half-Heusler TiCoAs (F-43m), at 16 GPa
functional: hybrid DFT (HSE06)
calculated minimum direct energy gap: 2.935 eV

ScInAlN₃ (P3m1, trigonal), +1% isotropic strain within the (0001) plane
functional: hybrid DFT (HSE06)
calculated minimum direct energy gap: 3.602 eV
strain energy: 3.237 meV/atom
average in-plane normal stress (+ tensile, − compressive): 5.094 GPa

MgZnSi2Sb4 (I-4)
functional: DFT (r2SCAN)
calculated minimum direct energy gap: 0.880 eV

KBiSSe (R3m)
functional: evGW0@r²SCAN
calculated minimum direct energy gap: 2.554 eV